When cleavage along a (111) plane doped with Fe at Ir sites in iridium [Fm-3m, no. 225] (Fe areal density 3.91 nm⁻², i.e. 1 per 4 in-plane primitive cells, uncharged cell, interlayer spacing 2.22 Å at the cut) is calculated with r²SCAN (remark: this method missed its lab check), the relaxed ΔW_sep per Fe atom (bulk-to-surface E_seg, negative if embrittling) is 0.12 eV and the relative shift of the relaxed separation work from the pure-crystal value is 1.5 %.